First-principles data

compound	system	theory	remark	result
melt-quenched amorphous InGaZnO4 (quench rate 270 K/ps)	O atom (neighbours Ga at 1.78 Å (which has 4 O), Zn at 1.93 Å (4 O), In at 2.21 Å (5 O); 4.03 Å from the defect) at an O vacancy holding one H (charge 0; as H on metal; the missing O was bonded to 1 In, 1 Ga and 2 Zn; nearest metals Ga at 1.8 Å, Zn at 2.1 Å, In at 2.4 Å, Zn at 2.6 Å and Ga at 2.6 Å)	r2SCAN	not checked against measurements; a learned potential made the glass; this form is never the stable one in HSE06	¹⁷O isotropic hyperfine coupling constant -25.3 MHz; smallest-magnitude principal value of the ¹⁷O hyperfine tensor -14.2 MHz; ¹⁷O hyperfine principal value (intermediate in magnitude) -14.4 MHz; oxygen-17 principal hyperfine parameter A of largest magnitude -47.3 MHz
amorphous TiO2 with 4.1 OH/nm²	reaction O-H* + Ti(NMe2)4 → O-Ti(NMe2)3* + HNMe2 (Ti(NMe2)4 = tetrakis(dimethylamido)titanium) at a full inhibitor layer of aniline (bound by aniline + OH* → C6H6N* + H2O; 2.7 per nm²), cell footprint 1.46 nm²	optB88-vdW//r2SCAN+rVV10	not checked against measurements; one patch of a glass that a learned potential made; the top may be a constrained point on the way into the layer	E_TS relative to the separated reactants -0.90 eV; activation energy E_a referenced to the adsorbed state 0.63 eV